Si(111) terminated with 1 ML H (one per top Si atom) and loaded with 5.2 HCl/nm², simulation cell with a 1.15 nm² cross-section parallel to the surface
functional: rev-vdW-DF2//r2SCAN+rVV10
remark: a rebuilt layer, which a real surface needn't reach; r2SCAN+rVV10 missed its lab check on level shifts
change in vacuum level on surface modification, aligned to the potential in the slab interior: 0.61 eV

restructured clean m-HfO₂(001) after substituting 2 Br for each of 5.7 O atoms per nm², simulation cell with a 1.05 nm² cross-section parallel to the surface
functional: HSE06//r2SCAN+rVV10
remark: a rebuilt layer, which a real surface needn't reach
change in vacuum level on surface modification, aligned to the potential in the slab interior: 0.48 eV

β-Si₃N₄(0001) with 6.0 NH₂ and 6.0 NH per nm², after adsorbing 0.7 HCl per nm², simulation cell with a 1.50 nm² cross-section parallel to the surface
functional: r2SCAN+rVV10
change in vacuum level on surface modification, aligned to the potential in the slab interior: 0.84 eV

initially clean, siloxane-terminated α-quartz SiO₂(0001) surface after adsorption of 3.5 HF molecules per nm², simulation cell with a 1.44 nm² cross-section parallel to the surface
functional: rev-vdW-DF2//r2SCAN+rVV10
remark: a rebuilt layer, which a real surface needn't reach
change in vacuum level on surface modification, aligned to the potential in the slab interior: -0.36 eV